Computed values

Ba4Cu2Au (C2/m) by PBEsol (remark: doubtful: the cell and its end members may not have kept one structure) => energy of mixing from Ba4Au3 and Ba4Cu3 in the C2/m structure 8.124 meV/atom
monoclinic Ba₄CuAu₂ (C2/m) by HSE06 (remark: doubtful: the cell and its end members may not have kept one structure) => energy of mixing from Ba4Au3 and Ba4Cu3 in the C2/m structure -5.688 meV/atom